Computed values

| formula | symmetry | case | theory | remark | result |
|---|---|---|---|---|---|
| tetragonal TiPt9Cu2 | I4/mmm | I4/mmm site ordering, fraction of unlike pairs = 56% | r2SCAN | - | crystal density 18.22 g/cm3; mean nearest-neighbour (NN) spacing 2.730 Å; lattice parameter a 5.506 Å; lattice parameter c 23.22 Å |
| tetragonal YUO4 | I4_1/amd | - | PBEsol | without LO-TO splitting | maximum zone-center phonon frequency (no LO-TO splitting) 605 cm^-1 |
| tetragonal Sr2Rh4NiBi3 | P-4m2 | at the lattice parameters of Sr2Rh4NiSb3 | PBEsol+DMFT | - | largest long-lived d-shell local moment in the paramagnetic state 0.367 μ_B; largest equal-time local magnetic moment of any d shell 1.129 μ_B; quasiparticle mass enhancement factor m*/mb 1.489 |
| trigonal Ba2PbMnO6 | P-3m1 | moments aligned in the same direction | PBEsol | - | total magnetic moment per atom 0.30 Bohr magnetons per atom |
| LaPd4Al3 | C2/m | +1% biaxial strain in the (0001) plane | HSE06 | - | theoretical band gap Eg 0.00 eV |
| monoclinic BeZnSe2 | Cm | - | r2SCAN | - | atomic volume 19.8 A^3/atom |
| orthorhombic Y4PbPTe2 | Imma | - | HSE06 | - | D(E) averaged from about 0.4 eV below to about 0.4 eV above EF 0.234 states/eV per atom |
| orthorhombic copper(I) dicyanamide | Pnma | at 12 GPa | r2SCAN | - | atomic volume 9.9 A^3/atom |
| tetragonal MgZr2Pt9 | P4/mmm | - | SevenNet-l3i5 (machine-learned potential) | - | elastic constant C44 77.97 GPa; isotropic Poisson ratio (VRH) 0.351; vL (polycrystal) 4.211 km s⁻¹; polycrystalline transverse sound velocity 2.018 km s⁻¹; elastic Debye temperature θD 266.1 K |
| triclinic Fe3As2O8 | P-1 | +1% isotropic strain within the (001) plane | HSE06 | - | maximum site-projected spin moment 3.551 μ_B; strain energy Es 1.110 meV atom⁻¹; average in-plane stress (tensile positive) 1.478 GPa |
| rhombohedral ordered In0.5Ga0.5P0.25Sb0.75 | R3m | - | revTPSS | - | theoretical band gap Eg 0.00 eV |
| rhombohedral ordered In0.75Al0.25P | R-3m | - | MS-B86bl | doubtful | D(E) averaged from about 0.2 eV below to about 0.2 eV above EF 0.453 states/eV per atom |